PBEsol predicts that chalcopyrite CuAlS2 (I-42d) (-1.5% biaxial strain in the (110) plane) has an E(ε) − E(0) of 4.049 meV per atom and an average in-plane normal stress (+ tensile, − compressive) of -2.406 GPa. r2SCAN+D3(BJ)-ATM gives CuAlTe2 (I-42d) (-3% biaxial strain in the (100) plane) an E(ε) − E(0) of 12.39 meV per atom and an average in-plane normal stress (+ tensile, − compressive) of -2.518 GPa. rVV10 predicts that Mg2Al2S3Te2 (P-3m1) (-1.6% biaxial strain in the (0001) plane) has an E(ε) − E(0) of 4.411 meV per atom and an average in-plane normal stress (+ tensile, − compressive) of -1.837 GPa. Hartree-Fock+SOC predicts that SrPb3S4 (R-3m) (-1% uniaxial strain along [1-100]) has an E(ε) − E(0) of 0.647 meV per atom and a σ_uniaxial (tensile > 0) of -0.704 GPa. PBEsol predicts that Ge-III (+2.25% shear strain between [110] and [001]) has an E(ε) − E(0) of 1.590 meV per atom and a shearing stress (τ) of 1.108 GPa. r2SCAN gives InGaAl2N4 (I-4) (+1.5% biaxial strain in the (001) plane) an E(ε) − E(0) of 3.762 meV per atom and an average in-plane normal stress (+ tensile, − compressive) of 3.480 GPa. Stillinger-Weber (force field) predicts that Cd2HgSeTe2 (Cm) (+1.12% shear strain between [001] and [010]) has an E(ε) − E(0) of 0.304 meV per atom and a shearing stress (τ) of 0.275 GPa. PBEsol gives orthorhombic LaGaO3 (Pnma) (+2.4% shear strain between [100] and [010]) an E(ε) − E(0) of 2.006 meV per atom and a shearing stress (τ) of 2.272 GPa.